Simulation summary

## Ta2NbGe4Si2 (C222, orthorhombic)
PET-OMat-S (machine-learned potential) results
enthalpy of formation: -0.33 eV/atom